{"compound": "L10 MnPd", "system": "dilute limit of Si doping", "method": "r²SCAN", "remark": "it replaces Mn; with a chemical potential of -0.74 eV for the replaced atom", "heat of solution from its element [eV]": -0.06}
{"compound": "SmRhSn", "space_group": "P-62m, #189", "system": "dilute limit of Al doping", "method": "r²SCAN", "remark": "it replaces Sn; with a chemical potential of -1.19 eV for the replaced atom", "heat of solution from its element [eV]": -0.90}
{"compound": "V3B2", "space_group": "P4/mbm, #127", "system": "dilute substitutional magnesium impurity at the vanadium site (Mg_V)", "method": "r²SCAN", "remark": "with a chemical potential of -0.31 eV for the replaced atom", "heat of solution from its element [eV]": 2.19}
{"compound": "L10 NiCu", "space_group": "P4/mmm, #123", "system": "dilute limit of Mn doping", "method": "r²SCAN", "remark": "it replaces Cu; with a chemical potential of 0.0 eV for the replaced atom", "heat of solution from its element [eV]": -0.78}
{"compound": "PtGe2", "space_group": "Pnnm, #58", "system": "dilute limit of Zr doping", "method": "r²SCAN", "remark": "it replaces Ge; with a chemical potential of 0.0 eV for the replaced atom", "heat of solution from its element [eV]": -0.20}
{"compound": "Zr2Fe3Si", "space_group": "P6_3/mmc, #194", "system": "dilute limit of P doping", "method": "r²SCAN", "remark": "it replaces Si; with a chemical potential of -1.6 eV for the replaced atom", "heat of solution from its element [eV]": -2.00}
{"compound": "hR3-CaSi2", "system": "dilute limit of P doping", "method": "r²SCAN", "remark": "it replaces Si; with a chemical potential of -0.07 eV for the replaced atom", "heat of solution from its element [eV]": -0.33}
{"compound": "SrMnBi2", "space_group": "I4/mmm, #139", "system": "dilute limit of Cu doping", "method": "r²SCAN+rVV10", "remark": "it replaces Mn; with a chemical potential of -0.19 eV for the replaced atom", "heat of solution from its element [eV]": 0.40}
{"compound": "Pt", "system": "dilute limit of Sb doping", "method": "r²SCAN", "remark": "it replaces Pt", "heat of solution from its element [eV]": -0.67, "heat of solution at saturation [eV]": 0.38, "change of volume [Å³ per solute atom]": 4.4, "strongest binding with a neighbouring vacancy [eV]": 0.33}
{"compound": "C15 TiCo2", "space_group": "Fd-3m", "system": "dilute Si solute", "method": "r²SCAN", "remark": "it replaces Co; with a chemical potential of 0.0 eV for the replaced atom", "heat of solution from its element [eV]": -1.39}
{"compound": "Ni3Sn-type Mn3Sn", "system": "dilute limit of S doping", "method": "r²SCAN", "remark": "it replaces Mn; with a chemical potential of 0.0 eV for the replaced atom", "heat of solution from its element [eV]": -0.51}
{"compound": "CaAuIn2", "space_group": "Cmcm, #63", "system": "dilute limit of Sn doping", "method": "r²SCAN", "remark": "it replaces In; with a chemical potential of -0.26 eV for the replaced atom", "heat of solution from its element [eV]": -0.05}